compound & system & method & remark & result \\
\hline
unsupported (110) nanosheet comprising 6 cationic layers of t-HfO2 (P42/nmc) & indexed in a 3.6 × 3.6 × 5.2 Å basis, double-sided NH3 adsorption, 1 per side per 26 Å² cell & r2SCAN+rVV10 & not checked against measurements; the film left that phase as it relaxed, and what it became depends on the search & change from the bulk in the spacing between cation layers 1 and 2 (counted from the surface, mean of both faces) 4.1 %; change from the bulk in the spacing between cation layers 2 and 3 (counted from the surface, mean of both faces) 4.4 %; change from the bulk in the spacing between cation layers 3 and 4 (counted from the surface, mean of both faces) 4.4 % \\
amorphous Ga-Zn oxide (Ga:Zn = 5:1) & O atom (neighbours Ga at 1.84 Å (which has 4 O), Ga at 1.86 Å (4 O), Zn at 2.00 Å (4 O); H at 2.29 Å; 2.3 Å from the defect) at interstitial H (charge 0; as H on metal; nearest metals Zn at 1.9 Å, Ga at 2.2 Å, Ga at 2.8 Å, Ga at 2.9 Å and Ga at 3.0 Å) & LAK on r2SCAN geometries & a learned potential made the glass; this form is never the stable one in HSE06 & net s spin on the atom (in its PAW sphere) 0.007 electrons; net p spin on the atom (in its PAW sphere) 0.081 electrons \\